Within r2SCAN, In-Ga-O in the amorphous phase, cation composition In:Ga = 1:1 (remark: a learned potential made the glass) is found to have an average Bader charge of In of 1.96 e, an average Bader charge of Ga of 1.95 e and an average Bader charge of O of -1.30 e.

Within HSE06, the H_i–F_O complex in monoclinic HfO2 (q = +1, S = 1/2, 3-fold coordinated O site with a mean Hf–O distance of 2.08 Å, approximate C1 symmetry) (remark: this charge is never the stable one) is found to have a total spin population on the F atoms of 0.00 electrons, a total spin population on the H atoms of 0.01 electrons, a total spin population on the Hf atoms of 0.63 electrons and a total spin population on the O atoms of 0.36 electrons.

An O atom (bonded to 3 In and 1 Zn; 3.58 Å from the defect) at interstitial H (charge -1; as a hydroxyl; nearest metals In at 2.6 Å, In at 2.8 Å, Zn at 2.8 Å, In at 2.9 Å and Zn at 3.0 Å) in non-crystalline In–Ga–Zn oxide with [In]:[Ga]:[Zn] = 4:2:3 was studied in HSE06 on r2SCAN geometries (remark: such values missed their lab check; a learned potential made the glass; it may ionize in a larger cell; metals trap two of the electrons, and in HSE06 such forms are almost never as stable as charge +1), where its nuclear quadrupole coupling constant C_Q of ¹⁷O equals 0.98 MHz.

A Ga atom (bonded to 3 C, and to O of the surface) of intact adsorbed GaMe3 on amorphous InGaZnO4 with 6.9 OH per nm² (coverage 0.86 per nm²) was studied in r2SCAN ΔSCF on r2SCAN+rVV10 geometries (remark: its lab check passed, but had no case like this; one small patch, and a learned potential made the glass; the surface is metastable, as it has a lower form; its calibration, in a metal, may not carry over; at best metastable, as a reacted form is lower), where its Ga 2p3/2 core ionization energy (relative to the vacuum level of the surface with no adsorbate, calibrated using one experimental peak) equals 1121.06 eV.

P42/nmc-phase HfO2 whose cation sites are 12.5% Y and whose anion sites are 6.25% F (fully relaxed Hf28Y4O60F4 supercell, one special quasi-random structure) was studied in r2SCAN+rVV10 (remark: the tetragonal cell is distorted, and is tetragonal only on average), where its cell volume normalised by the number of cation sites equals 33.90 Å3.

Within RPBE-D3//r2SCAN+rVV10, AlEt3 adsorbed on β-Si3N4(0001) with 6.0 OH and 6.0 NH per nm² (not dissociated, surface concentration 0.67E14 cm-2) (remark: not checked against measurements; counts from the monomer, though the vapour can be largely dimers; the surface is metastable, as it has a lower form) is found to have an E_ads (negative for stable adsorption) of -1.03 eV.

Within r2SCAN+rVV10//rev-vdW-DF2, the fragmentation of surface-bound MoO2(NH)Br into surface-bound MoO2Br and NH on the (001) face of beta-Mo2N terminated by molybdenum and nitrogen (remark: this method puts whole depositions too far uphill; the program warned about an electronic state) is found to have a surface reaction energy ΔE, each adsorbate in its own cell of 0.28 eV.

Within ωB97X-D3(BJ), the gas-phase reaction Si(CH3)2(N(CH3)2)2 + HOSiH2OSiH2OH → Si(CH3)2(N(CH3)2)(OSiH2OSiH2OH) + HN(CH3)2 (second reactant: a molecular model of a pair of neighbouring silanols; surface modeled: silica) is found to have an interatomic distance R(Si-O) of the newly created bond in the first product of 1.64 Å, a Mayer bond order of the new Si-O bond in the first product of 1.11, an interatomic distance R(H-O) of the newly created bond in the first product of 0.99 Å, a Mayer bond order of the new H-O bond in the first product of 0.87, a q_Hirshfeld(Si) at the reaction site in the first product of 0.48 e and a H-N distance (new bond, second product) of 1.01 Å.

the dissociation of adsorbed N$_{2}$H$_{4}$ into 2 adsorbed NH$_{2}$ on Mo(110) at a Cp precoverage of 2.3 nm⁻² (1.75 nm² of surface per periodic cell) was studied in harmonic transition-state theory on r2SCAN+rVV10//rev-vdW-DF2 (remark: the same calculation in rev-vdW-DF2 missed its lab check on clean surfaces' barriers), where its log10 of the forward rate coefficient in s⁻¹ at 200 °C equals 10.8, its log10 of the forward rate coefficient in s⁻¹ at 300 °C equals 11.2, its log10 of the forward rate coefficient in s⁻¹ at 400 °C equals 11.6 and its base-10 logarithm of the per-site reverse rate constant in s⁻¹ at 300 °C and unit coverages equals -15.5.

Within HSE06-D3//r2SCAN+rVV10, H2S/AlN(0001) with NH2 and NH3 on the top-layer Al atoms in a 3:1 ratio (not dissociated, surface concentration 1.00E14 cm-2) (remark: not checked against measurements; the slab has an unscreened polarization field) is found to have an E_ads (negative for stable adsorption) of -0.29 eV.

Within transition-state theory on rev-vdW-DF2//r2SCAN+rVV10 (no better than guessing on published processes), the initial uptake of RuO4 after the inhibitor acetylacetone (enol) (100 Pa; a layer with a one-molecule gap in each cell wherever it stays) on clean Ru(0001) vs. amorphous SiO2 with 4.1 OH/nm² (at 10 Pa precursor) (remark: this method missed its lab check on sticking probabilities; first steps on ideal surfaces, not a film's selectivity; one patch of a glass that a learned potential made; the limits are for a further step that takes 1 s or no time; the slab has a lower form; this approach missed its lab check on selectivity; uptake on Ru(0001) may be too high) is found to have a log10 uptake-rate ratio, Ru(0001) over SiO2, at 150 °C (lower bound) of 12.2, a log10 uptake-rate ratio, Ru(0001) over SiO2, at 250 °C (lower bound) of 10.7, a log10 uptake-rate ratio, Ru(0001) over SiO2, at 350 °C (lower bound) of 9.6, an orders of magnitude by which uptake on Ru(0001) is faster than on SiO2 at 150 °C, upper limit of 24.7, an orders of magnitude by which uptake on Ru(0001) is faster than on SiO2 at 250 °C, upper limit of 23.1 and an orders of magnitude by which uptake on Ru(0001) is faster than on SiO2 at 350 °C, upper limit of 21.9.

Within PBE0-D3(BJ)//ωB97X-D3(BJ), dissociative electron attachment to gas-phase Ti(O)H yielding H⁻ and TiO (remark: not checked against measurements) is found to have a 0 K thermochemical limit for the reaction of 1.80 eV.

a single Cu adatom on Ti(0001) under 1.5% of biaxial compression was studied in RPBE (remark: the same calculation in r2SCAN+rVV10 missed its lab check on metal adatoms), where its adatom adsorption energy, E_ads = E(slab+atom) − E(slab) − E(atom) equals -3.061 eV.

Within transition-state theory on rev-vdW-DF2//r2SCAN+rVV10 (no better than guessing on published processes), the initial uptake of bis(ethylbenzene)molybdenum after the inhibitor acetic acid (100 Pa; a layer with a one-molecule gap in each cell wherever it stays) on bare W(110) versus amorphous Si3N4 with 4.3 NH2 and 4.3 NH per nm² (precursor at 10 Pa) (remark: this method missed its lab check on sticking probabilities; first steps on ideal surfaces, not a film's selectivity; one patch of a glass that a learned potential made; the slab has a lower form; this approach missed its lab check on selectivity; uptake on Si3N4 is rough; uptake on W(110) is rough) is found to have a log10(R_W(110)/R_Si3N4) for uptake at 150 °C of -3.2, a log10(R_W(110)/R_Si3N4) for uptake at 250 °C of -2.6 and a log10(R_W(110)/R_Si3N4) for uptake at 350 °C of -2.2.

Within r2SCAN + spin-orbit coupling, K2Au3 (Immm) (r2SCAN structure, axes a < b < c) is found to have an areal ballistic conductance for transport normal to the (001) plane of 0.123 ×10¹⁵ S/m², an areal ballistic conductance for transport normal to the (100) plane of 0.282 ×10¹⁵ S/m², an areal ballistic conductance for transport normal to the (010) plane of 0.301 ×10¹⁵ S/m², an areal ballistic conductance for transport normal to the (110) plane of 0.333 ×10¹⁵ S/m², an areal ballistic conductance for transport normal to the (101) plane of 0.271 ×10¹⁵ S/m² and an areal ballistic conductance for transport normal to the (011) plane of 0.280 ×10¹⁵ S/m².

Within HISS, V_O–S complex near the a-Al2O3/a-InGaZnO4 interface (within non-crystalline Al2O3, 0.4 Å from interface no. 2) (remark: one site in one model; includes a wider rearrangement of the stack; its depth differs with its charge; the same calculation in HSE06 missed its lab check) is found to have a (+4/+2) charge transition level above the a-InGaZnO4 VBM of 1.79 eV.